Calculated properties

r2SCAN meta-GGA predicts that AgBiSeS (P63mc) (remark: signs depend on the cell's orientation) has a nonlinear optical coefficient d31 of -94.1 pm/V and a nonlinear optical coefficient d33 of 32.2 pm/V.

r2SCAN meta-GGA gives Na2LiBe2F7 (P-421m) a static relative permittivity of 6.4.

HSE06 with spin–orbit coupling predicts that positive charge carriers (holes) in Sn2O3 (tin sesquioxide) (#148) has a (PF/τ)_max (300 K) of 3.4 ×10¹⁰ W/(m K² s), a (PF/τ)_max (600 K) of 12 ×10¹⁰ W/(m K² s) and a (PF/τ)_max (900 K) of 26 ×10¹⁰ W/(m K² s).

r2SCAN meta-GGA gives EuGa2Si2O8 (#147) (T/K = 600) a cutoff frequency for 50% of the phonon heat transport of 52 cm-1 and a cutoff frequency for 90% of the phonon heat transport of 204 cm-1.

HSE06 with spin–orbit coupling gives positive charge carriers (holes) in wurtzite aluminum arsenide (#186) an absolute Seebeck coefficient S(T = 600 K) at doping level N = 1e+18 cm⁻³ of 566 uV/K, an absolute Seebeck coefficient S(T = 600 K) at doping level N = 1e+19 cm⁻³ of 371 uV/K, an absolute Seebeck coefficient S(T = 600 K) at doping level N = 1e+20 cm⁻³ of 195 uV/K and an absolute Seebeck coefficient S(T = 600 K) at doping level N = 1e+21 cm⁻³ of 76 uV/K.

r2SCAN meta-GGA gives MgGe(BO3)2 (#148) a Mg c-axis RMS displacement at 298 K of 0.070 Å, a square root of the mean-square displacement (MSD) of Mg along an axis normal to c at 298 K of 0.070 Å, a Ge c-axis RMS displacement at 298 K of 0.057 Å, a square root of the mean-square displacement (MSD) of Ge along an axis normal to c at 298 K of 0.050 Å, a B c-axis RMS displacement at 298 K of 0.070 Å and a square root of the mean-square displacement (MSD) of B along an axis normal to c at 298 K of 0.057 Å.

r²SCAN+U predicts that MgZnNiF6 (#163) (T/K = 600) has a lattice thermal conductivity along the a axis within a single 100 nm grain of 3.0 W m-1 K-1, a b-axis lattice thermal conductivity of a single 100 nm grain of 3.0 W m-1 K-1 and a κL ∥ c (within one 100 nm grain) of 2.6 W m-1 K-1.

r²SCAN+rVV10 predicts that KEu2I5 (#14) (T/K = 300) has a lattice component of thermal conductivity (κl) of 0.38 W m-1 K-1, a kL (no isotope scattering) of 0.38 W m-1 K-1, a lattice thermal conductivity at a grain size of 100 nm of 0.34 W m-1 K-1, a lattice thermal diffusivity (D_lat) of 0.35 mm²/s, a constant-volume heat capacity of 1.06 MJ/(m³ K) and a heat-capacity-weighted anharmonic phonon linewidth as a percentage of frequency of 5.9.